Q: What does r2SCAN+rVV10 give for AlInTe3 monolayer, α-In2Se3 structure, tellurium-aluminum-tellurium-indium-tellurium from the bottom (optimized from a polar initial structure, lower metal tetrahedrally and upper metal octahedrally coordinated) (remark: not checked against measurements; another form is lower than the polar one)?
A: The smallest Al-Te separation for Al atoms having 4 neighbors is 2.53 angstrom, the longest Al-Te distance for 4-coordinate Al is 2.71 angstrom, the smallest In-Te separation for In atoms having 6 neighbors is 2.86 angstrom and the longest In-Te distance for 6-coordinate In is 3.07 angstrom.